{"formula": "S at the asymmetric 104° grain boundary (2 -3 5)/(-1 0 -1) in MnP-type NiSi", "case": "lowest arrangement found, 3.16 solute atoms per nm²", "xc": "PBEsol + Landauer transport", "remark": "the same calculation in r2SCAN missed its lab check on pure metals' clean boundaries; the solute changed the boundary's structure; a lower structure may exist; may not be converged", "solute-induced increase in specific grain boundary resistance [fΩ m²]": 0.29, "ASR (area-specific resistance) [fΩ m²]": 2.14, "mean electron reflection probability for incidence from the (2 -3 5) grain [%]": 54.7, "mean electron reflection probability for incidence from the (-1 0 -1) grain [%]": 58.2, "ballistic Landauer conductance per unit area [×10¹⁵ S/m²]": 0.2642}
{"formula": "polar orthorhombic (Pca21) Hf0.25Zr0.75O2 with uncompensated vacancies on 1.56% of the O sites", "case": "stress-free, one quasi-random Zr24Hf8O63 cell, single domain, axis 1 the long one and 3 along the polarization as counted from fluorite", "xc": "r2SCAN+rVV10", "remark": "not checked against measurements", "d33 piezoelectric coefficient [pm/V]": -3.4, "d31 piezoelectric coefficient [pm/V]": -2.0, "d32 piezoelectric coefficient [pm/V]": -2.7, "d15 piezoelectric coefficient [pm/V]": -2.5, "d24 piezoelectric coefficient [pm/V]": 7.7, "d33,f piezo coefficient of a clamped thin film (c-axis direction) [pm/V]": -4.90}
{"formula": "Br + Rh system (two neutral atoms in free space)", "case": "lowest electronic state found, head-on collision, by centre-of-mass energy", "xc": "scalar-relativistic PBE0", "remark": "not checked against measurements", "turning-point distance for a collision energy of 1000 eV [Å]": 0.643, "turning-point distance for a collision energy of 3000 eV [Å]": 0.4624}
{"formula": "clean molybdenum (110) surface", "case": "reaction [C5H4N]* + Mo(NtBu)2(NMe2)2 → NMe2* + [C5H4N]Mo(NtBu)2(NMe2)* (Mo(NtBu)2(NMe2)2 = bis(tert-butylimido)bis(dimethylamido)molybdenum) at a full inhibitor layer of pyridine (bound by pyridine → C5H4N* + ½ H2; 4.6 per nm²), less one molecule per cell,, 1.54 nm² cell", "xc": "rev-vdW-DF2//r2SCAN+rVV10", "remark": "not checked against measurements; from a constrained structure, not a true saddle; its electronic state is in doubt", "activation energy from the adsorbed state [eV]": 2.09}
{"formula": "amorphous InGaZnO4", "case": "O atom (bonded to 1 In and 2 Ga; 3.89 Å from the defect) at interstitial H (charge +1; as a hydroxyl; nearest metals Ga at 2.4 Å, Zn at 2.4 Å, Zn at 2.5 Å, Zn at 2.8 Å and Ga at 2.9 Å)", "xc": "LAK on r2SCAN geometries", "remark": "such values missed their lab check; a learned potential made the glass", "¹⁷O C_Q [MHz]": -3.87}
{"formula": "aqueous Ge-Te scission with HCl as the etching species (GeH2(OH)-TeGeH3 cluster for GeTe)", "case": "3 further explicit waters, etchant at 1 mol/L, its parts already together, direct path with no adduct", "xc": "ωB97M-V/C-PCM//B3LYP-D4", "remark": "this method missed its lab check", "maximum Gibbs energy rise from the reactants or any minimum to a later transition state at 25 °C [kJ/mol]": 64.5, "log10(k_Eyring/s⁻¹) per bond at 25 °C with 1 mol/L pre-associated etchant": 1.5}
{"formula": "orthorhombic Ca2MgPt2", "sg": "Immm, orthorhombic", "xc": "TASK", "remark": "not checked against measurements", "G/A (ballistic) across (111) [×10¹⁵ S/m²]": 0.546, "average Sharvin conductance per unit area over all plane orientations [×10¹⁵ S/m²]": 0.514}
{"formula": "gaseous TiCl(NH2)2", "case": "name: diamidochlorotitanium", "xc": "ωB97M-V//ωB97X-D3(BJ)", "remark": "a ground state's spin is unsure", "Ti 3d character of the excess-electron orbital in the relaxed anion [%]": 89, "proportion of the added electron's orbital lying outside the occupied shells of the free atoms at the optimized anion geometry [%]": 5, "rms radius of the anion orbital holding the extra electron after geometry relaxation [Å]": 1.1}
{"formula": "Ru(0001)-(2×2) with 0.25 ML of O in hcp sites", "case": "C atom (bonded to 3 H and C) of intact adsorbed Pt(MeCp)Me3, coverage 0.99 per nm²", "xc": "r2SCAN on r2SCAN+rVV10 geometries", "remark": "partly dissociated, with a bond stretched by over 18%", "atoms-in-molecules (AIM) charge on C in the ground state [e]": 0.01, "Q_Bader of C (final state, incl. core-hole charge) [e]": -1.13, "increase in the adsorbate's Bader electron population with the core hole (an overestimate of the charge transfer)": 0.63}
{"formula": "O interstitial in 2:1:2 (In:Ga:Zn) amorphous In-Ga-Zn oxide", "case": "at a site where it rests at charge 0 as a peroxide ion, with O bonded to Zn at 1.94 Å, Zn at 1.95 Å, and O bonded to Ga at 1.90 Å, Zn at 2.10 Å", "xc": "HSE06 (relaxed in HSE06)", "remark": "a learned potential made the glass; not checked against measurements, and a related check on crystals missed; the RPA puts such levels lower in energy; one site in one model", "trap depth Ec − Et (−2/0) [eV]": 0.68}
{"formula": "chlorine incorporated in place of oxygen in an amorphous In-Zn-O network (In-to-Zn ratio of 1 to 2)", "xc": "HSE06 hybrid DFT", "remark": "a learned potential made the glass; not checked against measurements; the sites that gave a value needn't be typical", "standard deviation over sites of the reaction energy for filling the O vacancy from ½Cl2 (charge 0 when empty, +1 when filled, Fermi level at the CBM) [eV]": 0.45, "standard deviation over sites of the reaction energy for filling the O vacancy from ½Cl2 (charge +2 when empty, +1 when filled, Fermi level at the CBM) [eV]": 0.63}
{"formula": "amorphous phase of In-Ga-Zn-O with 3:1:2 cation stoichiometry", "case": "Ga atom (bonded to 4 O; 2.55 Å from the defect) at interstitial H (charge -1; as a hydroxyl; nearest metals In at 2.4 Å, In at 2.5 Å, Ga at 2.6 Å, Zn at 2.7 Å and Zn at 2.8 Å)", "xc": "r2SCAN meta-GGA", "remark": "such values missed their lab check; a learned potential made the glass; metals trap two of the electrons, and in HSE06 such forms are almost never as stable as charge +1", "⁷¹Ga quadrupole coupling constant (C_Q) [MHz]": -12.4, "quadrupolar asymmetry": 0.42}
{"formula": "an O vacancy with added N near the interface of amorphous Al2O3 on bixbyite In2O3(001)", "case": "0.0 Å into the bixbyite In2O3 from interface 1", "xc": "HSE06 hybrid DFT", "remark": "one site in one model", "net spin magnetic moment in charge state 0 [Bohr magnetons]": 1, "N–Al bond length, the shortest bond of the N atom, in charge state 0 [Å]": 1.879, "Q(N) from IAO analysis, charge state 0 [e]": -0.68, "Hirshfeld spin on the main spin-bearing atom, N, q = 0 [Bohr magnetons]": 0.82}
{"formula": "electron-impact cracking of Ru(C2H4)(CO)4 gas to Ru(C2H4)(CO)3⁺ + CO + 2e⁻", "xc": "ωB97M-V//ωB97X-D3(BJ)", "remark": "not checked against measurements; far from the other functionals", "thermochemical threshold Eth(0 K) [eV]": 8.38}
{"formula": "the reaction CH3CH(CH3)NCH* → CH3CH(CH2)NCH* + H* on Al/Co-terminated CoAl(110)", "xc": "harmonic transition-state theory on optB88-vdW//rev-vdW-DF2", "remark": "the same calculation in rev-vdW-DF2 missed its lab check on barriers", "log10(k1/s⁻¹), forward step, T = 200 °C": 3.1, "log10(k1/s⁻¹), forward step, T = 300 °C": 4.7, "log10(k1/s⁻¹), forward step, T = 400 °C": 5.9, "300 °C reverse rate constant per site at unit coverages, log10(k/s⁻¹)": 4.0}
{"formula": "the reaction CCHCHCHCCHCH2CO* → CH2CHCCHCHCHC* + CO* on Rh(111)", "xc": "harmonic transition-state theory on optB88-vdW//rev-vdW-DF2", "remark": "the same calculation in rev-vdW-DF2 missed its lab check on barriers", "log10(k1/s⁻¹), forward step, T = 200 °C": 4.7, "log10(k1/s⁻¹), forward step, T = 300 °C": 6.2, "log10(k1/s⁻¹), forward step, T = 400 °C": 7.3, "300 °C reverse rate constant per site at unit coverages, log10(k/s⁻¹)": -2.6}
{"formula": "reactant-side complex (gas-phase ligand exchange, SnCl2 + AlH3 → SnHCl + AlH2Cl)", "case": "singlet", "xc": "ωB97X-D3(BJ)", "r(Sn–Cl) of the scissile bond [Å]": 2.33, "Mayer bond order for the tin–chlorine bond that undergoes cleavage in the reaction": 1.01, "r(Al–H) of the scissile bond [Å]": 1.65, "Mayer bond order for the aluminum–hydrogen bond that undergoes cleavage in the reaction": 0.70, "distance between the Sn and H atoms that become bonded in the reaction [Å]": 2.30, "Mayer bond order of the Sn–H bond formed in the reaction": 0.24}
{"formula": "amorphous HfSiO4 with one added Cu atom", "case": "charge +1, Fermi level at mid-gap, mean over cells' lowest sites", "xc": "r2SCAN+rVV10 on r2SCAN geometries", "remark": "not checked against measurements; a learned potential made the glass", "solution energy referenced to bulk Cu [eV]": 0.58, "solution energy relative to a free Cu atom [eV]": -3.55}
{"formula": "gaseous TaF2(NH2)⁺", "case": "doublet, cation of: amidodifluorotantalum", "xc": "ωB97X-D3(BJ)", "E_ZPE [eV]": 0.813, "lowest harmonic vibrational wavenumber [cm^-1]": 89, "highest vibrational frequency in the harmonic approximation [cm^-1]": 3575}
{"formula": "NO adsorbed on Cu(111)", "xc": "detailed balance with unit sticking on optB88-vdW//rev-vdW-DF2", "remark": "the same calculation in rev-vdW-DF2 missed its lab check on binding energies", "log₁₀ of the desorption rate coefficient in s⁻¹ at 200 °C": 4.0, "log₁₀ of the desorption rate coefficient in s⁻¹ at 300 °C": 6.1, "log₁₀ of the desorption rate coefficient in s⁻¹ at 400 °C": 7.6}
{"formula": "β-Si3N4", "sg": "P6_3/m, hexagonal", "case": "P–C defect pair (P_Si–C_Si), charge -3, C1 symmetry, local vibrational mode: the 3rd highest of 5 found about its light atoms, in a phonon gap", "xc": "r2SCAN meta-GGA", "remark": "the defect has a further local mode, which wasn't calculated; further local modes may be missing", "mode kinetic energy fraction on N at 1.54 Å from the defect's C": 0.15, "fractional contribution of the defect's carbon atom to the kinetic energy of the mode": 0.14, "mode kinetic energy fraction on N at 1.50 Å from the defect's C": 0.13, "kinetic energy distribution (KED) fraction for one silicon atom 1.91 Å from the defect's carbon": 0.13, "fraction of the mode's kinetic energy on a nearby Si atom": 0.04, "mode kinetic energy fraction on N at 1.71 Å from the defect's P": 0.04}
{"formula": "an isolated pair of neutral Ag and Sn atoms", "case": "lowest electronic state found, positive if the Sn end is positive", "xc": "scalar-relativistic r2SCAN", "dipole moment at a separation of 2.4 Å [D]": -0.69}
{"formula": "gaseous SnMe3(dmp)", "case": "name: (3-dimethylaminopropyl)trimethyltin", "xc": "ωB97M-V without VV10//ωB97X-D3(BJ)", "remark": "not checked against measurements", "static isotropic electronic polarizability α_iso [Å^3]": 22.2}
{"formula": "clean tungsten (110) surface", "case": "reaction HfCp2Me2 → Hf(C5H5)2Me* + Me* (HfCp2Me2 = bis(cyclopentadienyl)dimethylhafnium) at a full inhibitor layer of pyridine (bound by pyridine → C5H4N* + ½ H2; 4.7 per nm²), less one molecule per cell,, 1.48 nm² cell", "xc": "r2SCAN+rVV10", "remark": "an unconfirmed saddle", "dTS(Hf–C), reacting atoms [Å]": 3.27, "dTS(C–W), reacting atoms [Å]": 2.35}